1. CoSi₂ (cobalt disilicide) (space group Fm3̄m), Zr on Si's site near Si on Co's site: PBEsol (remark: not checked against measurements) formation energy relative to that of off-center Zr on Co's site -0.27 eV